We ran HSE06 ΔSCF on r²SCAN+rVV10 geometries on a surface O atom (bonded to Si, and to Al of the adsorbate; 0.6 Å below the adsorbate-free surface's top heavy atom; one of 2 alike) beside the adsorbed product of the step O-H* + O-AlBr2* → (O)2AlBr* + HBr (earlier: AlBr3 monomer binds at O-H and loses Br as HBr) on amorphous SiO2 with a surface OH density of 4.1 nm⁻² (adsorbate coverage of 0.69 per nm²) (remark: its lab check passed, but had no case like this; one small patch, and a learned potential made the glass; the surface is metastable, as it has a lower form; the product may have lower forms) and found that its O 1s BE (vs. E_vac of the adsorbate-free surface, one-point calibration to experiment) is 537.06 eV and its EB(O 1s) − EB(substrate O 1s) is -1.11 eV.

When an O atom (bonded to 3 In and 1 Zn; 2.91 Å from the defect) at interstitial H (charge +1; as a hydroxyl; nearest metals In at 2.6 Å, In at 2.6 Å, In at 2.9 Å, In at 3.4 Å and In at 3.5 Å) in indium zinc oxide (amorphous, 2 In per 1 Zn) is calculated with r2SCAN meta-GGA (remark: not checked against measurements; a learned potential made the glass; without the cell's charged background, about 0.2 eV higher per unit of positive charge; with the core hole its sign may differ), the initial-state O 1s binding energy relative to the average for oxygen in the defect-free film is 0.30 eV and the O 1s binding energy shift in the initial-state approximation, relative to the same atom without the defect is 0.17 eV.

We ran r²SCAN+rVV10 on rev-vdW-DF2 geometries on an ordered monolayer of the sulfonic acid C10H5F17O3S (R-SO3H → RSO3* + H*, R = 1H,1H,2H,2H-perfluorodecyl, H* on a surface anion) on clean monoclinic ZrO2(001) (1.86 molecules/nm², 1 per cell) (remark: this kind of calculation missed its lab check; such changes were mostly too negative; the surface may rebuild to a lower form; includes a rearrangement of the surface) and found that its work function shift ΔΦ on coating (vacuum-level step, excluding band bending) is -0.30 eV.

When the reactant complex of the gas-phase protolysis MoCp2Cl2 + N2H4 → Mo(NH2NH)Cp2Cl + HCl (singlet state) is calculated with r²SCAN-D4//ωB97X-D3(BJ) (remark: not checked against measurements), the enthalpy relative to the separated reactants at 298 K is -33.9 kJ mol⁻¹.

We ran HSE06 hybrid DFT on Co on Hf's site in HfSiO4 (I41/amd) (net spin 5 μB at charge 0 and 4 μB at charge -1) (remark: such values missed their lab check) and found that its lattice relaxation energy in charge state 0, starting from the relaxed structure of charge state -1 is 0.84 eV, its Huang–Rhys factor for lattice relaxation after the charge-state change -1 → 0, evaluated in charge state 0 is 22, its effective harmonic phonon energy of the q = 0 potential energy curve in the 0/-1 configuration coordinate diagram is 28 meV, its lattice relaxation energy in charge state -1, starting from the relaxed structure of charge state 0 is 1.27 eV, its Huang–Rhys factor for lattice relaxation after the charge-state change 0 → -1, evaluated in charge state -1 is 32 and its effective harmonic phonon energy of the q = -1 potential energy curve in the 0/-1 configuration coordinate diagram is 34 meV.

When the monoclinic-phase (P21/c) Hf0.5Zr0.5O2 (001) capacitor with shorted O-terminated IrO2(100) top and bottom electrodes (8 cation planes thick, ordered alloy, clamped to the polar phase's lattice, twofold axis a along the polar phase's long axis, rutile IrO2 strained to fit the film, abrupt single-domain model) is calculated with LDA on r²SCAN+rVV10 geometries (remark: the same calculation in HSE06 missed its lab check), the mean electron SBH of the two contacts is 1.98 eV and the p-type SBH (average of both contacts) is 1.75 eV.

We ran G0W0@ωB97X-D3(BJ)//ωB97X-D3(BJ) on gaseous VCl3(NCO) (name: trichloro(isocyanato)vanadium) (remark: not checked against measurements) and found that its vertical ionization energy from occupied level 13 (counted from the HOMO, degenerate levels as one) is 13.9 eV, its vertical ionization energy from occupied level 14 (counted from the HOMO, degenerate levels as one) is 14.0 eV, its vertical ionization energy from occupied level 15 (counted from the HOMO, degenerate levels as one) is 16.6 eV, its vertical ionization energy from occupied level 16 (counted from the HOMO, degenerate levels as one) is 17.2 eV, its vertical ionization energy from occupied level 17 (counted from the HOMO, degenerate levels as one) is 18.4 eV and its vertical ionization energy from occupied level 18 (counted from the HOMO, degenerate levels as one) is 25.3 eV.

We ran DFT (PBEsol) on interstitial N in a stack of amorphous ZrO2 between TiN(001) electrodes with 5.2 more O per nm² (0.9 Å from the electrode's outer plane at interface 1, 8.6×10¹³ per cm²) (remark: one site in one model; only its sign was checked against measurements) and found that its ΔΦe, positive for increasing effective work function is -0.05 eV.

We ran spin-polarized r²SCAN+rVV10 on geometries relaxed without spin on a ferroelectric o-phase (Pca21) Hf0.5Zr0.5O2 (001) layer between two grounded Ti-terminated TiN (111) contacts (8 cation planes thick, ordered alloy, rock-salt TiN strained to fit the film, single domain, polarization counted from cubic fluorite, with Al in place of all the outermost cations and 1/2 O removed for each outermost cation at its top interface, polarized toward the top interface) (remark: the same calculation in HSE06 missed its lab check; an interface reacted) and found that its electron barrier height for polarization directed away from the interface is 0.84 eV, its electron Schottky barrier height with polarization pointing toward the interface is 0.57 eV, its φBp at the interface where P points from the electrode into the film is 3.75 eV and its EF − EV at the interface that the polarisation points towards is 4.02 eV.

We ran r²SCAN with a full core hole on an O atom (neighbours Ga at 1.89 Å (which has 5 O), Ga at 1.94 Å (6 O), In at 2.10 Å (6 O)) in amorphous oxide with a metal composition of In:Ga:Zn = 1:4:1 (quenched structure 4, no defects, broadening of 1 eV, energy axis shifted so the ZnO peak matches experiment) (remark: such values missed their lab check; a learned potential made the glass) and found that its X-ray absorption onset E_onset at the O K edge (0.25 Mb criterion) is 532.20 eV, its centre of gravity of the oxygen K-edge X-ray absorption spectrum over 528–548 eV is 538.78 eV, its O K-edge XAS peak position (1st of 3 peaks) is 533.9 eV, its hν at the 2nd of 3 O K-edge absorption maxima is 539.5 eV and its O K-edge XANES peak position (peak 3 of 3) is 541.7 eV.

When an N atom (in C11H22HfN3; bonded to 2 C and Hf, and to Si of the surface; one of 2 alike) of reacted HfCp(NMe2)3 (split into C11H22HfN3 (on N and Si) and H (on N)) on clean (0001) surface of β-Si3N4 (adsorbate coverage of 0.67 per nm²) is calculated with HSE06 ΔSCF on r²SCAN+rVV10 geometries (remark: not checked against measurements; the surface is metastable, as it has a lower form; other products may be lower), the core-level shift of N 1s, referenced to N bonded to 2 C and Hf in isolated HfCp(NMe2)3, mean of 3 such atoms is 1.82 eV.

We ran HSE06 ΔSCF on a Ge atom (bonded to 2 Si at 2.41 to 2.57 Å and 2 Ge at 2.44 Å; 4.2 Å from the defect's centre; 0.6 Å into the Ge from the interface) at interstitial H (charge -1; 1.9 Å into the Si from the interface) in a stack of pseudomorphic Ge on Si(001) (remark: atoms' shifts narrowly missed their lab check; one small model of the interface) and found that its EB(Ge 2p, with defect) − EB(Ge 2p, same atom without defect) is -0.67 eV.

When SiH4 adsorbed on the PF3-precovered (2.6 nm⁻²), Ni/Si-terminated NiSi(111) surface (lateral cell area: 1.16 nm²) is calculated with r²SCAN+rVV10//rev-vdW-DF2 (remark: the same calculation in rev-vdW-DF2 missed its lab check on clean surfaces), the ΔE_ads (negative for stable adsorption) is -0.33 eV and the ΔE_ads relative to the clean surface (positive = weaker adsorption) is -0.05 eV.

When AlCTi2 (P6_3/mmc, #194) (MAX phase, (0001)[2-1-10] shear, other stresses relaxed) is calculated with r2SCAN meta-GGA, the shear-induced dilatation at 1.4% shear strain is 0.0 %, the shear-induced dilatation at 3.5% shear strain is 0.1 %, the shear-induced dilatation at 7% shear strain is 0.4 %, the shear-induced dilatation at 10.5% shear strain is 0.8 %, the shear-induced dilatation at 12.2% shear strain is 1.1 % and the shear-induced dilatation at 14% shear strain is 1.4 %.

When the step Si3H8* → SiH3SiH2SiH2* + H* on EtCp-precovered CoSi(100) (Co/Si termination, 1.9 EtCp nm⁻²) (lateral cell area: 1.56 nm²) is calculated with harmonic transition-state theory on r²SCAN+rVV10//rev-vdW-DF2 (remark: the same calculation in rev-vdW-DF2 missed its lab check on clean surfaces' barriers; the barrier may be too low, as DFT didn't follow the whole path; the slab's lower magnetic state isn't used), the log10 of the reverse reaction rate per site in s⁻¹ at unit coverages and 300 °C is 2.8 and the log10 of the probability of reaction per impinging gas molecule at 300 °C, provided the layer does not block it is 0.0.

We ran r2SCAN meta-GGA on a freestanding 0.64-nm-diameter nanowire oriented along the [110] direction of AlMo3 (Pm-3n, #223) (15 atoms per unit cell, composition Al4Mo11, competing magnetic state with local moments up to 0.05 μ_B summing to 0.29 μ_B) (remark: not checked against measurements; another spin state competes) and found that its G_ball/A (300 K, transport along the wire) is 0.442 ×10¹⁵ S/m².

When Pca2₁ HfO2 with 6.25% Y on cation sites and 3.12% H on anion sites (fully relaxed, one Hf30Y2O62H2 SQS, uniform shift-across (SA) switching path through Pbcm, O passing through the cation planes) is calculated with r²SCAN+rVV10 (remark: this method missed its lab check; real films switch at far lower fields), the forward intrinsic coercive field (maximum-slope estimate from the switching path) is 16.7 MV/cm and the intrinsic Ec from the steepest slope of the path (backward) is 16.7 MV/cm.

We ran PBEsol on r²SCAN geometries on Sb_C in CTi (Fm-3m, #225) (remark: not checked against measurements) and found that its dissolution energy of Sb with bulk Sb and diamond as reference states is 6.29 eV.

We ran r2SCAN meta-GGA on Cl on C's site at the Si core of the basal 90° Shockley partial in SiC (P63mc) (4H polytype, Burgers vector 1/3⟨1-100⟩, line along ⟨11-20⟩, glide plane (0001), core structure: glide set, with the single-period reconstruction, one defect per 12.3 Å of line) (remark: this method missed its lab check in Si) and found that its binding energy to the dislocation (positive = attractive) at a Fermi level 0.51 eV above the VBM is 1.48 eV and its binding energy to the dislocation (positive = attractive) at a Fermi level 2.07 eV above the VBM is 2.67 eV.

We ran HSE06 on r²SCAN+rVV10 geometries on wurtzite GaN co-doped with Li (4.17% of cation sites) and Ta (4.17% of cation sites) (stress-free, single Ga44Li2Ta2N48 special quasirandom structure, lowest-barrier path found without constraints for polarization reversal in 48 formula units) and found that its calculated band gap (at the transition state) is 2.87 eV.

When the O_N-Si_B complex in cubic BN (charge 0, atom: B with 3 N at 1.53 to 1.75 Å and 1 Si at 2.05 Å, 2.1 Å from the defect) is calculated with PBEsol ΔSCF on r²SCAN geometries (remark: such values missed their lab check, which had only other elements), the B 1s core-level binding energy shift from the defect-free crystal is -1.87 eV.

We ran LDA + Kubo-Greenwood on PBEsol geometries on Rh randomly substituted for Ta in Ta (Im-3m, #229) (mean over directions with stationary atoms, 3.0 defects for every 100 sites of the host lattice) and found that its residual electrical resistivity is 7.4 μΩ·cm and its residual resistivity per unit defect concentration is 2.5 μΩ cm per % of sites.

When interstitial O near the interface of SiO2 on the polar faces of 4H-SiC (0.6 Å into the amorphous SiO2 from interface 2, the C face, (000-1), of 4H-SiC against SiO2, bonded to 1 C + 2 Si at charge +2, bonded to 2 Si at charge -2) is calculated with HSE06 hybrid DFT (remark: one site in one model; one charge is only metastable; its depth differs with its charge; this method missed its lab check), the +2/0 CTL referenced to the 4H-SiC VBM is -0.18 eV, the EC − E(+2/0) for 4H-SiC is 3.31 eV, the E(+2/0) − EV, with EV of amorphous SiO2 is 2.14 eV and the thermodynamic transition level (+2/0), energy below the conduction band minimum of amorphous SiO2 is 5.33 eV.

We ran PBE0-D3(BJ)//ωB97X-D3(BJ) on the gas-phase dissociative ionization e⁻ + MoCl5(OSiMe3) → MoCl4(OSiMe3) + Cl⁺ + 2 e⁻ (remark: not checked against measurements) and found that its minimum energy thermochemically required for the reaction at 0 K is 14.30 eV.